According to vdW-DF3-opt2, SrMg2F6 (strontium magnesium fluoride) in P-31m, No. 162 (remark: doubtful) has a direction-averaged hole mass mh (harmonic mean) of 5.560 m0.
According to AM05, Sr2HfSe4 in Pbam has a direction-averaged hole mass mh (harmonic mean) of 0.464 m0.
At the r2SCAN+rVV10 level, SrPbBr3Cl in Pmm2, No. 25 (remark: doubtful) shows a direction-averaged hole mass mh (harmonic mean) of 1.213 m0.
According to GGA-PBEsol, Cs4Si2AsP3 in Cm has a direction-averaged hole mass mh (harmonic mean) of 0.711 m0, a VRH shear modulus G of 8.59 GPa, a Young's modulus (Voigt–Reuss–Hill average) of 22.39 GPa, a Γ-point frequency of the computational cell's topmost phonon branch of 463.7 1/cm, a mixing enthalpy with respect to Ibam Cs2SiP2 and Ibam Cs2SiAs2 of 1.131 meV atom⁻¹ and a Hill-averaged Poisson ratio of 0.304.
At the mBEEF level, MgBe2ZnSe2S2 in P2, No. 3 (remark: doubtful: the cell isn't fully relaxed) shows a direction-averaged hole mass mh (harmonic mean) of 0.550 m0 and a mixing enthalpy with respect to P-42m MgBe2ZnSe4 and P-42m MgBe2ZnS4 of 12.65 meV atom⁻¹.
According to r2SCAN-L, Zn3Te2O in Cmc21, No. 36 has a direction-averaged hole mass mh (harmonic mean) of 0.595 m0.
According to GGA-PBEsol, BaPBiO6 in P312, No. 149 (remark: doubtful) has a direction-averaged hole mass mh (harmonic mean) of 4.599 m0.
According to r2SCAN+D3(BJ), SP2O6F2 in P-3, No. 147 has a direction-averaged hole mass mh (harmonic mean) of 4.310 m0.
According to LMBJ, ScZrTaO6 in P42nm has a direction-averaged hole mass mh (harmonic mean) of 2.442 m0.
At the EV93 level, Sc2B2AlN5 in R3m, No. 160 shows a direction-averaged hole mass mh (harmonic mean) of 0.501 m0.
According to r²SCAN, Cu2InBTe4 in I-4, No. 82 has a direction-averaged hole mass mh (harmonic mean) of 0.203 m0 and a Γ-point frequency of the computational cell's topmost phonon branch of 469.0 1/cm.
According to r²SCAN, Pb2Cd2S3Te in Pm, No. 6 has a direction-averaged hole mass mh (harmonic mean) of 0.621 m0.
At the LDA level, Al4AsP3 in Pmm2 shows a direction-averaged hole mass mh (harmonic mean) of 0.332 m0.
At the vdW-DF2 level, Zn2Cd3SSe4 in Imm2 (remark: doubtful: the gap is so narrow that the bands may be inverted) shows a direction-averaged hole mass mh (harmonic mean) of 0.108 m0.
At the TM level, PbZn3S4 (lead zinc sulfide) in P-43m, No. 215 shows a direction-averaged hole mass mh (harmonic mean) of 0.852 m0.
At the r2SCAN+D4 level, LaBrI2 in Cmcm, No. 63 shows a direction-averaged hole mass mh (harmonic mean) of 0.714 m0.
According to r2SCAN+rVV10, WMo3Te8 in Imm2 (remark: doubtful) has a direction-averaged hole mass mh (harmonic mean) of 1.353 m0.
According to r2SCAN+D3(BJ), Ge2SSe3 in Cm, No. 8 has a direction-averaged hole mass mh (harmonic mean) of 1.573 m0.
At the r²SCAN level, BeAg2PbS4 in I-4 (remark: doubtful) shows a direction-averaged hole mass mh (harmonic mean) of 0.821 m0.
At the r²SCAN level, AsSeI in P21/m, No. 11 (remark: doubtful) shows a direction-averaged hole mass mh (harmonic mean) of 0.754 m0.
According to r2SCAN+SOC, CaC2N2SeS in P-1 (remark: doubtful: it relaxed to a cell whose proportions differ from the given one's by over 8%) has a direction-averaged hole mass mh (harmonic mean) of 1.770 m0 and a mixing enthalpy with respect to C2/c CaC2N2S2 and C2/c CaC2N2Se2 of 2.391 meV atom⁻¹.
According to GGA-PBEsol, InAlO3 (indium aluminum oxide) in R3m, No. 160 (remark: doubtful) has a direction-averaged hole mass mh (harmonic mean) of 1.472 m0.
According to WC, SnGeSeTe in R3m, No. 160 has a direction-averaged hole mass mh (harmonic mean) of 0.210 m0.
At the r²SCAN level, NaSr2LaS4 in P2/m shows a direction-averaged hole mass mh (harmonic mean) of 0.925 m0.